Calculated properties

Zn_V in C15 TaV2 (1 out of 16) was studied in PBEsol, where its substitution energy E_sub equals 0.0 eV.

Within r2SCAN, V_Sr⁰ in SrPdSb (I41md) (30 atoms/cell) is found to have a mean density of states in a window of roughly ±0.4 eV centred on EF of 0.493 states/eV per atom.

Within LDA, Y4InS2 (P21/m) is found to have a mean density of states in a window of roughly ±0.4 eV centred on EF of 0.644 states/eV per atom.

In2Al4N3P3 (Cm) was studied in PBEsol, where its B0 equals 102 GPa.